GaIn2AlRb4As4O2 (P1, No. 1)
functional: HSE06
energy of mixing ΔE_mix (reference states: Rb2InGaAs2O and Rb2AlInAs2O, both in space group Cm): 0.633 meV/atom